Calculated properties

[rev-vdW-DF2] the reaction Al(CH3)2Br* → Al(CH3)2* + Br* on Al-terminated γ-TiAl(110): d_TS(Al-Br), breaking bond = 3.13 Å, absolute value of the transition-state imaginary frequency, frozen slab = 36 cm-1, net Bader charge on the adsorbate in the activated complex = -1.24 e, zero-point energy correction to the forward activation energy = 0.00 eV
[rev-vdW-DF2] surface dissociation step AlBrCl* + * → AlCl* + Br* on Al/Sc-terminated Al₃Sc(111): d_TS(Al-Br), breaking bond = 3.20 Å, absolute value of the transition-state imaginary frequency, frozen slab = 60 cm-1, net Bader charge on the adsorbate in the activated complex = -0.75 e, zero-point energy correction to the forward activation energy = -0.01 eV
[rev-vdW-DF2] dissociation of adsorbed Al(CH₃)₂Br into Al(CH₃)₂* and Br* on Al-terminated Al₃Ta(110): d_TS(Al-Br), breaking bond = 3.43 Å, absolute value of the transition-state imaginary frequency, frozen slab = 22 cm-1, net Bader charge on the adsorbate in the activated complex = -1.07 e, zero-point energy correction to the forward activation energy = 0.00 eV